ZnO(0001) (wurtzite, hydroxylated, bridging OH 5.6/nm²), reaction OH* + aniline → NHPh* + H2O, 1.08 nm² periodic slab, gas held at 10 Pa | transition-state theory on rev-vdW-DF2//r2SCAN+rVV10 (remark: this method missed its lab check on sticking probabilities; includes a rearrangement of the surface; no saddle was found; the polar slab has an unscreened field) | log10 of the net rate per site in s⁻¹ at 150 °C, ignoring competing reactions 2.9 | log10 of the net rate per site in s⁻¹ at 250 °C, ignoring competing reactions 3.4 | log10 of the net rate per site in s⁻¹ at 350 °C, ignoring competing reactions 3.2 | log10 of the net rate per site in s⁻¹ at 450 °C, ignoring competing reactions 3.1
B1-phase Al0.75Sc0.25N with Zr occupying 6.25% of the cation sites and 2.08% of the cation sites vacant for charge compensation, zero stress, one Al32Sc12Zr3N48 special quasirandom structure (SQS) | r2SCAN+rVV10 | volume per cation 18.76 Å3
gaseous NbS2⁻, triplet, anion of: niobium disulfide | B2GP-PLYP-D3(BJ)//ωB97X-D3(BJ) (remark: the singlet is spin-contaminated, so the true gap is probably about twice this) | ΔE(triplet → singlet) excluding zero-point energy 0.09 eV
gaseous AsEt⁻, anion of: ethylarsenic | ωB97M-V//ωB97X-D3(BJ) | spin multiplicity of the lowest electronic state 2
surface reaction CH3CHCH* → CH3CCH* + H* on the Al-terminated γ-TiAl(110) surface | r2SCAN+rVV10//rev-vdW-DF2 (remark: the same calculation in rev-vdW-DF2 missed its lab check; the saddle is mainly another motion than the bond's breaking; the slab's lower magnetic state isn't used) | intrinsic activation energy of the surface step, from the adsorbed reactant 0.52 eV
wurtzite AlN doped with Hf (18.8% of cation sites), charge-compensated by cation vacancies (6.25% of cation sites), zero stress, one Al36Hf9N48 special quasirandom structure (SQS) | DFT-LDA (remark: the same calculation in r2SCAN+rVV10 missed its lab check) | ε∞ perpendicular to c 5.16 | out-of-plane optical dielectric constant (parallel to c) 5.48
Ru in P63/mmc, No. 194, atomic O_ads on the (0001) face, unreconstructed stepped (01-19) slab, B-type steps (close-packed, triangular microfacet) alternating with A-type, terraces 10.5 Å wide on average, O adatom on an hcp site at the centre of the terrace, 3-fold coordinated by terrace Ru, 8.1 Å of step per adatom | GGA-PBEsol | height h above the ideal (unrelaxed) terrace 1.12 angstrom | shortest O-Ru interatomic distance 1.98 angstrom
Sc in place of an interfacial Al atom in the Al3Sc(111)/Ti(0001) coincidence cell, 0.87 nm² per antisite atom, 1:4 coincidence of surface unit cells, 0° in-plane rotation, strain in Ti of -1.6% and -1.6% | GGA-PBEsol (remark: not checked against measurements; an idealized interface, with no sites tried inside the Ti) | solute segregation energy to the energetically preferred site from a substitutional site in bulk Al3Sc (negative if bound) -0.13 eV
bare tungsten(110), reaction MoOCl4 → MoOCl3* + Cl* at a full inhibitor layer of bis(dimethylamino)dimethylsilane (bound by SiMe2(NMe2)2 → SiC4H12N* + C2H6N*; 1.3 per nm²), 1.48 nm² periodic slab, gas held at 10 Pa | transition-state theory on r2SCAN+rVV10 (remark: not checked against measurements; from a constrained structure, not a true saddle; other bonds change too; with estimated vibrations) | log10 of the rate constant of the reverse reaction in s⁻¹ at 400 °C 7.1
the gas-phase reaction Al(NEtMe)3 + H2O → Al(NEtMe)2(OH) + HNEtMe | CCSD(T)//PBE0-D3(BJ) (remark: not checked against measurements) | enthalpy of reaction at 298 K -53.2 kJ/mol
breakup of the free negative ion ReO3F⁻ into ReO2F⁻ and O fragments | ωB97M-V//ωB97X-D3(BJ) (remark: not checked against measurements) | dissociation energy D_0 5.35 eV
rhombohedral GeTe, Zr on the Ge site (ZrGe), chemical potentials referenced to the elemental phases | r2SCAN+rVV10 with HSE06 band edges (remark: not checked against measurements) | formation energy for EF in the middle of the band gap -1.03 eV | thermodynamically stable charge state at EF = E_VBM + Eg/2 2 e
Si, Sn–Bi complex (SnSi–BiSi), charge +1, atom: Bi with 3 Si at 2.60 to 2.61 Å and 1 Sn at 2.79 Å, part of the defect | PBEsol ΔSCF on r2SCAN geometries (remark: such values missed their lab check, which had only other elements; one k-point can split like atoms by about 0.3 eV; the frozen core may make Bi's shifts too large) | Bi 4f BE shift referenced to the bismuth-on-silicon defect with charge +1 -0.12 eV
InMe3 adsorbed on fluorinated bixbyite In2O3(111), with 3.4 bridging F per nm², coverage 0.56 per nm², intact | r2SCAN+rVV10 (remark: not checked against measurements; partly dissociated, with a bond stretched by over 18%; at best metastable, as a reacted form is lower in r2SCAN+rVV10; a bond of the surface opens) | electronic adsorption energy ΔE_ads, exothermic negative -1.34 eV
Rh in Fm-3m, F migration by the interstitial mechanism, under 1 bar each of HF and H2, as if the solution stayed dilute and no compound formed | r2SCAN + harmonic transition-state theory (remark: not checked against measurements) | log10 permeability in atoms/(m·s) at 100 °C -65.8 | log10 permeability in atoms/(m·s) at 400 °C -28.7 | log10 permeability in atoms/(m·s) at 800 °C -11.5
unsupported (110) nanosheet comprising 6 cationic layers of orthorhombic Pca21-Hf0.5Zr0.5O2, polar c axis, layer-by-layer Hf/Zr ordering, no adsorbates | r2SCAN on r2SCAN+rVV10 geometries (remark: not checked against measurements) | surface energy (mean of both faces) 1.71 J/m² | excess energy over the monoclinic bulk crystal (space group P21/c) 708.5 meV per cation | bulk energy of the parent phase with respect to monoclinic P21/c bulk 55.3 meV per cation | absolute value of the vacuum-level discontinuity across the film 0.00 eV
the aqueous cleavage of the Si-O bond of Si(NH2)2(OH)-OSiH3 (a cluster model of silicon oxynitride) by F⁻, 3 further explicit waters, etchant at 1 mol/L, associative path | LC-ωPBE-D3(BJ)/SMD//B3LYP-D4 (remark: this method missed its lab check) | reactant-complex free energy at 25 °C, referenced to the free reactants 29.7 kJ/mol | activation free energy from the separated reactants to the first transition state (Si–F bond formation) at 25 °C 62.9 kJ/mol | ΔG(separated reactants → intermediate adduct) at 25 °C 36.6 kJ/mol | ΔG_TS2 relative to the free reactants (Si-O breaking, T = 25 °C) 76.9 kJ/mol | G_rel of the product complex (25 °C, reference: infinitely separated reactants) 21.4 kJ/mol
gaseous MoCl2(PMe3), name: dichloro(trimethylphosphine)molybdenum | r2SCAN-D4//ωB97X-D3(BJ) (remark: not checked against measurements; a ground state's spin is unsure) | electron affinity (adiabatic) 0.90 eV | anion vertical electron detachment energy (VEDE) 1.56 eV
clean NiSi(010) surface (indexed in Pnma with b as the shortest axis), B atom (bonded to 4 H and B, and to 2 Ni of the surface) of intact adsorbed B2H6, adsorbed at an areal density of 0.89/nm² | PBEsol ΔSCF on r2SCAN+rVV10 geometries (remark: its lab check passed, but had no case like this; the thin slab distorts; the surface is metastable, as it has a lower form; at best metastable, as a reacted form is lower; a bond of the surface opens) | BE(B 1s) relative to the Fermi edge with single-line experimental calibration 190.58 eV
ZrIr3B4 in P63/m, No. 176, geometry optimized at the r²SCAN level | r2SCAN + spin-orbit coupling + Boltzmann transport with a constant mean free path (remark: not checked against measurements) | orbital MR (B ⊥ I, Bλ = 100 T nm, three-axis average) 0.87 % | orbital MR (B ⊥ I, Bλ = 1000 T nm, three-axis average) 30 % | three-axis-averaged longitudinal orbital magnetoresistance at Bλ = 100 T·nm 0.49 % | three-axis-averaged longitudinal orbital magnetoresistance at Bλ = 1000 T·nm 18 %
Mo(111) slab with a single Pt-for-Mo substitution at 5.2 Å depth | RPBE on rescaled rev-vdW-DF2 geometries (remark: the same calculation in rev-vdW-DF2 missed its lab check on pure metals) | E_f(Pt_Mo) with respect to solid Pt and Mo 0.52 eV
the gas-phase dissociative electron attachment e⁻ + Pd(allyl)F → Pd(allyl) + F⁻ | r2SCAN-D4//ωB97X-D3(BJ) (remark: not checked against measurements) | thermochemical threshold Eth(0 K) 1.40 eV
a 2-atom Mo cluster on α-cristobalite SiO2(101) with 2.4 OSiMe3 and 2.4 OH per nm², unreacted with the surface | HSE06+D3(BJ)//r2SCAN+rVV10 (remark: the same calculation in r2SCAN+rVV10 missed its lab check; an atom lies within the surface; may include a change of the surface itself; rests on an intact structure that is metastable against reacting with the surface) | energy of the heaped or upright form less the flat-lying form -0.11 eV
cubic Y2O3 in Ia-3, vacancy of Y, charge -2, spin 1/2, on the Y site with 6 O at a mean 2.28 Å, about C1 symmetry, nucleus: Y with 6 O at 2.23 to 2.32 Å, 2.3 Å from the atom with the most spin | r2SCAN on HSE06 geometries (remark: this charge is never the stable one) | integrated spin magnetization in the atom's Voronoi volume -0.008 electrons